Crystal, Case, Method, Remark, Shortest interatomic distance from Au [angstrom]
excess Au atom in non-crystalline HfSiO4, "q = 0, ensemble mean over amorphous models, lowest-energy site in each", r²SCAN, this method missed its lab check; a learned potential made the glass, 2.40